orthorhombic Hf₂Ti₂NiPd [Pmn2₁, #31]
functional: HSE06
remark: doubtful: it includes the strain energy of another functional's geometry
energy of mixing from HfTiNi and HfTiPd in the Pnma structure: 9.022 meV/atom